Calculated properties

CrB-type TaB, Fuchs–Sondheimer p = 0, no grain-boundary scattering, averaged over orientations by r²SCAN + SOC + a Boltzmann size-effect model (remark: not checked against measurements; its bulk resistivity comes from a calculation that missed its lab check) => square-wire resistivity at 295 K (5 nm wide) 45.7 μΩ cm, square-wire resistivity at 295 K (10 nm wide) 28.5 μΩ cm, square-wire resistivity at 295 K (20 nm wide) 19.7 μΩ cm, square-wire resistivity at 295 K (50 nm wide) 14.4 μΩ cm
Co2ScSi2 (space group I4/mmm, #139), (111) surface orientation, [1-10] transport direction, no grain boundaries, purely diffuse surface scattering by r²SCAN + a Boltzmann size-effect model (remark: not checked against measurements; its bulk resistivity comes from a calculation that missed its lab check) => square-wire resistivity at 295 K (5 nm wide) 57.0 μΩ cm, square-wire resistivity at 295 K (10 nm wide) 37.7 μΩ cm, square-wire resistivity at 295 K (20 nm wide) 27.8 μΩ cm
hexagonal VB2, (10-11) surface orientation, [-12-10] transport direction, no grain boundaries, purely diffuse surface scattering by r²SCAN + a Boltzmann size-effect model (remark: not checked against measurements; its bulk resistivity comes from a calculation that missed its lab check) => square-wire resistivity at 295 K (5 nm wide) 26.4 μΩ cm, square-wire resistivity at 295 K (10 nm wide) 17.4 μΩ cm, square-wire resistivity at 295 K (20 nm wide) 12.9 μΩ cm
Heusler AlZrCu2 (space group Fm-3m, #225), (111)-oriented single crystal, current in the (111) plane at 90° to [10-1], completely diffuse boundary scattering at the surfaces by r²SCAN + a Boltzmann size-effect model (remark: not checked against measurements; its bulk resistivity comes from a calculation that missed its lab check) => square-wire resistivity at 295 K (5 nm wide) 41.6 μΩ cm, square-wire resistivity at 295 K (10 nm wide) 28.7 μΩ cm, square-wire resistivity at 295 K (20 nm wide) 22.4 μΩ cm
YPd (space group Cmcm), (010) top surface, current in that plane and perpendicular to [100], single crystal with fully diffuse surfaces by r²SCAN + a Boltzmann size-effect model (remark: not checked against measurements; its bulk resistivity comes from a calculation that missed its lab check) => square-wire resistivity at 295 K (5 nm wide) 23.7 μΩ cm, square-wire resistivity at 295 K (10 nm wide) 17.1 μΩ cm, square-wire resistivity at 295 K (20 nm wide) 13.8 μΩ cm
beta-ZrSi, (110)-oriented single crystal, current in the (110) plane at 90° to [001], completely diffuse boundary scattering at the surfaces by r²SCAN + a Boltzmann size-effect model (remark: not checked against measurements; its bulk resistivity comes from a calculation that missed its lab check) => square-wire resistivity at 295 K (5 nm wide) 55.8 μΩ cm, square-wire resistivity at 295 K (10 nm wide) 35.1 μΩ cm, square-wire resistivity at 295 K (20 nm wide) 24.4 μΩ cm
Ni2ZrSi2 (space group I4/mmm, #139), (111)-oriented single crystal, current in the (111) plane at 90° to [1-10], completely diffuse boundary scattering at the surfaces by r²SCAN + a Boltzmann size-effect model (remark: not checked against measurements; its bulk resistivity comes from a calculation that missed its lab check) => square-wire resistivity at 295 K (5 nm wide) 22.6 μΩ cm, square-wire resistivity at 295 K (10 nm wide) 15.7 μΩ cm, square-wire resistivity at 295 K (20 nm wide) 12.3 μΩ cm
Ni3Mg2P (space group R-3m, #166), (10-10) surface orientation, [-12-10] transport direction, no grain boundaries, purely diffuse surface scattering by r²SCAN + a Boltzmann size-effect model (remark: not checked against measurements; its bulk resistivity comes from a calculation that missed its lab check) => square-wire resistivity at 295 K (5 nm wide) 62.4 μΩ cm, square-wire resistivity at 295 K (10 nm wide) 43.5 μΩ cm, square-wire resistivity at 295 K (20 nm wide) 34.0 μΩ cm
A15 Mo3Sn (space group Pm-3n), (001) top surface, current along [100], single crystal with fully diffuse surfaces by r²SCAN + a Boltzmann size-effect model (remark: not checked against measurements; its bulk resistivity comes from a calculation that missed its lab check) => square-wire resistivity at 295 K (5 nm wide) 37.5 μΩ cm, square-wire resistivity at 295 K (10 nm wide) 27.2 μΩ cm, square-wire resistivity at 295 K (20 nm wide) 22.1 μΩ cm
Nb2SnC MAX phase (space group P63/mmc), (0001) top surface, current in that plane and perpendicular to [11-20], single crystal with fully diffuse surfaces by r²SCAN + a Boltzmann size-effect model (remark: not checked against measurements; its bulk resistivity comes from a calculation that missed its lab check) => square-wire resistivity at 295 K (5 nm wide) 28.0 μΩ cm, square-wire resistivity at 295 K (10 nm wide) 21.2 μΩ cm, square-wire resistivity at 295 K (20 nm wide) 17.6 μΩ cm
CsCl-type AlSc, Fuchs–Sondheimer p = 0, no grain-boundary scattering, averaged over orientations by r²SCAN + a Boltzmann size-effect model (remark: not checked against measurements; its bulk resistivity comes from a calculation that missed its lab check) => square-wire resistivity at 295 K (5 nm wide) 52.6 μΩ cm, square-wire resistivity at 295 K (10 nm wide) 33.3 μΩ cm, square-wire resistivity at 295 K (20 nm wide) 23.5 μΩ cm, square-wire resistivity at 295 K (50 nm wide) 17.8 μΩ cm
MgCu4In (space group F-43m), (001) top surface, current in that plane and perpendicular to [110], single crystal with fully diffuse surfaces by r²SCAN + a Boltzmann size-effect model (remark: not checked against measurements; its bulk resistivity comes from a calculation that missed its lab check) => square-wire resistivity at 295 K (5 nm wide) 22.8 μΩ cm, square-wire resistivity at 295 K (10 nm wide) 16.0 μΩ cm, square-wire resistivity at 295 K (20 nm wide) 12.5 μΩ cm
MoPt2-type Ni2V, (101)-oriented single crystal, current in the (101) plane at 90° to [010], completely diffuse boundary scattering at the surfaces by r²SCAN + a Boltzmann size-effect model (remark: not checked against measurements; its bulk resistivity comes from a calculation that missed its lab check) => square-wire resistivity at 295 K (5 nm wide) 94.6 μΩ cm, square-wire resistivity at 295 K (10 nm wide) 66.5 μΩ cm, square-wire resistivity at 295 K (20 nm wide) 52.5 μΩ cm
Cu2As (space group P4/nmm), averaged over orientations, single crystal with fully diffuse surfaces by RPBE + a Boltzmann size-effect model (remark: not checked against measurements; its bulk resistivity comes from a calculation that missed its lab check) => square-wire resistivity at 295 K (5 nm wide) 38.2 μΩ cm, square-wire resistivity at 295 K (10 nm wide) 27.5 μΩ cm, square-wire resistivity at 295 K (20 nm wide) 22.2 μΩ cm, square-wire resistivity at 295 K (50 nm wide) 19.2 μΩ cm
Heusler Rh2CuSn (space group Fm-3m), averaged over orientations, single crystal with fully diffuse surfaces by r²SCAN + a Boltzmann size-effect model (remark: not checked against measurements; its bulk resistivity comes from a calculation that missed its lab check) => square-wire resistivity at 295 K (5 nm wide) 31.3 μΩ cm, square-wire resistivity at 295 K (10 nm wide) 18.3 μΩ cm, square-wire resistivity at 295 K (20 nm wide) 11.6 μΩ cm, square-wire resistivity at 295 K (50 nm wide) 7.35 μΩ cm
nickeline (NiAs) (space group P63/mmc, #194), (10-11) surface orientation, [-12-10] transport direction, no grain boundaries, purely diffuse surface scattering by r²SCAN + a Boltzmann size-effect model (remark: not checked against measurements; its bulk resistivity comes from a calculation that missed its lab check; the lattice has imaginary phonons at 295 K in one or more functionals) => square-wire resistivity at 295 K (5 nm wide) 35.8 μΩ cm, square-wire resistivity at 295 K (10 nm wide) 25.0 μΩ cm, square-wire resistivity at 295 K (20 nm wide) 19.8 μΩ cm
Ni2LaSi (space group R-3m, #166), (0001) surface orientation, [11-20] transport direction, no grain boundaries, purely diffuse surface scattering by r²SCAN + a Boltzmann size-effect model (remark: not checked against measurements; its bulk resistivity comes from a calculation that missed its lab check) => square-wire resistivity at 295 K (5 nm wide) 28.0 μΩ cm, square-wire resistivity at 295 K (10 nm wide) 19.9 μΩ cm, square-wire resistivity at 295 K (20 nm wide) 15.8 μΩ cm
Ru2B3 (space group P63/mmc, #194), Fuchs–Sondheimer p = 0, no grain-boundary scattering, averaged over orientations by r²SCAN + SOC + a Boltzmann size-effect model (remark: not checked against measurements; its bulk resistivity comes from a calculation that missed its lab check) => square-wire resistivity at 295 K (5 nm wide) 38.2 μΩ cm, square-wire resistivity at 295 K (10 nm wide) 21.9 μΩ cm, square-wire resistivity at 295 K (20 nm wide) 13.6 μΩ cm, square-wire resistivity at 295 K (50 nm wide) 8.65 μΩ cm
PtAg3 (space group Pm-3m), (110) top surface, current in that plane and perpendicular to [001], single crystal with fully diffuse surfaces by r²SCAN + a Boltzmann size-effect model (remark: not checked against measurements; its bulk resistivity comes from a calculation that missed its lab check) => square-wire resistivity at 295 K (5 nm wide) 23.3 μΩ cm, square-wire resistivity at 295 K (10 nm wide) 13.1 μΩ cm, square-wire resistivity at 295 K (20 nm wide) 7.85 μΩ cm
AlB2-type NbB2 (space group P6/mmm), (10-11) top surface, current in that plane and perpendicular to [-12-10], single crystal with fully diffuse surfaces by r²SCAN + a Boltzmann size-effect model (remark: not checked against measurements; its bulk resistivity comes from a calculation that missed its lab check) => square-wire resistivity at 295 K (5 nm wide) 20.8 μΩ cm, square-wire resistivity at 295 K (10 nm wide) 15.2 μΩ cm, square-wire resistivity at 295 K (20 nm wide) 12.3 μΩ cm
D022 Pd3Ta, (101)-oriented single crystal, current in the (101) plane at 90° to [010], completely diffuse boundary scattering at the surfaces by r²SCAN + a Boltzmann size-effect model (remark: not checked against measurements; its bulk resistivity comes from a calculation that missed its lab check) => square-wire resistivity at 295 K (5 nm wide) 48.8 μΩ cm, square-wire resistivity at 295 K (10 nm wide) 30.0 μΩ cm, square-wire resistivity at 295 K (20 nm wide) 20.4 μΩ cm
C15 YAl2, (111)-oriented single crystal, current in the (111) plane at 90° to [10-1], completely diffuse boundary scattering at the surfaces by r²SCAN + a Boltzmann size-effect model (remark: not checked against measurements; its bulk resistivity comes from a calculation that missed its lab check) => square-wire resistivity at 295 K (5 nm wide) 65.2 μΩ cm, square-wire resistivity at 295 K (10 nm wide) 46.3 μΩ cm, square-wire resistivity at 295 K (20 nm wide) 36.7 μΩ cm
InAgLi2 (space group F-43m, #216), (001) surface orientation, [110] transport direction, no grain boundaries, purely diffuse surface scattering by r²SCAN + a Boltzmann size-effect model (remark: not checked against measurements; its bulk resistivity comes from a calculation that missed its lab check) => square-wire resistivity at 295 K (5 nm wide) 27.9 μΩ cm, square-wire resistivity at 295 K (10 nm wide) 17.6 μΩ cm, square-wire resistivity at 295 K (20 nm wide) 12.4 μΩ cm
WAl5 (space group P6322, #182), Fuchs–Sondheimer p = 0, no grain-boundary scattering, averaged over orientations by PBEsol + a Boltzmann size-effect model (remark: not checked against measurements; its bulk resistivity comes from a calculation that missed its lab check) => square-wire resistivity at 295 K (5 nm wide) 60.6 μΩ cm, square-wire resistivity at 295 K (10 nm wide) 36.2 μΩ cm, square-wire resistivity at 295 K (20 nm wide) 23.7 μΩ cm, square-wire resistivity at 295 K (50 nm wide) 16.1 μΩ cm
InPd (space group Pm-3m, #221), (110)-oriented single crystal, current in the (110) plane at 90° to [001], completely diffuse boundary scattering at the surfaces by r²SCAN + a Boltzmann size-effect model (remark: not checked against measurements; its bulk resistivity comes from a calculation that missed its lab check) => square-wire resistivity at 295 K (5 nm wide) 29.7 μΩ cm, square-wire resistivity at 295 K (10 nm wide) 19.6 μΩ cm, square-wire resistivity at 295 K (20 nm wide) 14.6 μΩ cm
C14 Laves phase Cu3Mg2Si, Fuchs–Sondheimer p = 0, no grain-boundary scattering, averaged over orientations by RPBE + a Boltzmann size-effect model (remark: not checked against measurements; its bulk resistivity comes from a calculation that missed its lab check) => square-wire resistivity at 295 K (5 nm wide) 45.5 μΩ cm, square-wire resistivity at 295 K (10 nm wide) 27.5 μΩ cm, square-wire resistivity at 295 K (20 nm wide) 18.4 μΩ cm, square-wire resistivity at 295 K (50 nm wide) 12.9 μΩ cm
B19 IrW, (100) surface orientation, [010] transport direction, no grain boundaries, purely diffuse surface scattering by r²SCAN + a Boltzmann size-effect model (remark: not checked against measurements; its bulk resistivity comes from a calculation that missed its lab check) => square-wire resistivity at 295 K (5 nm wide) 21.1 μΩ cm, square-wire resistivity at 295 K (10 nm wide) 16.8 μΩ cm, square-wire resistivity at 295 K (20 nm wide) 14.3 μΩ cm
TiAl3-type Ni3Ta, Fuchs–Sondheimer p = 0, no grain-boundary scattering, averaged over orientations by RPBE + a Boltzmann size-effect model (remark: not checked against measurements; its bulk resistivity comes from a calculation that missed its lab check) => square-wire resistivity at 295 K (5 nm wide) 39.0 μΩ cm, square-wire resistivity at 295 K (10 nm wide) 24.7 μΩ cm, square-wire resistivity at 295 K (20 nm wide) 17.4 μΩ cm, square-wire resistivity at 295 K (50 nm wide) 13.2 μΩ cm
ScNiAl2 (space group Cmcm, #63), (010) surface orientation, [100] transport direction, no grain boundaries, purely diffuse surface scattering by r²SCAN + a Boltzmann size-effect model (remark: not checked against measurements; its bulk resistivity comes from a calculation that missed its lab check) => square-wire resistivity at 295 K (5 nm wide) 26.7 μΩ cm, square-wire resistivity at 295 K (10 nm wide) 18.9 μΩ cm, square-wire resistivity at 295 K (20 nm wide) 14.9 μΩ cm
AlZr2 (space group I4/mcm, #140), (101) surface orientation, [11-1] transport direction, no grain boundaries, purely diffuse surface scattering by r²SCAN + a Boltzmann size-effect model (remark: not checked against measurements; its bulk resistivity comes from a calculation that missed its lab check) => square-wire resistivity at 295 K (5 nm wide) 77.5 μΩ cm, square-wire resistivity at 295 K (10 nm wide) 61.4 μΩ cm, square-wire resistivity at 295 K (20 nm wide) 54.0 μΩ cm
half-Heusler MgNiBi (space group F-43m), (110) top surface, current in that plane and perpendicular to [1-10], single crystal with fully diffuse surfaces by r²SCAN + a Boltzmann size-effect model (remark: not checked against measurements; its bulk resistivity comes from a calculation that missed its lab check) => square-wire resistivity at 295 K (5 nm wide) 29.9 μΩ cm, square-wire resistivity at 295 K (10 nm wide) 20.2 μΩ cm, square-wire resistivity at 295 K (20 nm wide) 15.0 μΩ cm
Cu2Sb (space group P4/nmm, #129), Fuchs–Sondheimer p = 0, no grain-boundary scattering, averaged over orientations by RPBE + a Boltzmann size-effect model (remark: not checked against measurements; its bulk resistivity comes from a calculation that missed its lab check) => square-wire resistivity at 295 K (5 nm wide) 34.7 μΩ cm, square-wire resistivity at 295 K (10 nm wide) 23.3 μΩ cm, square-wire resistivity at 295 K (20 nm wide) 17.5 μΩ cm, square-wire resistivity at 295 K (50 nm wide) 14.2 μΩ cm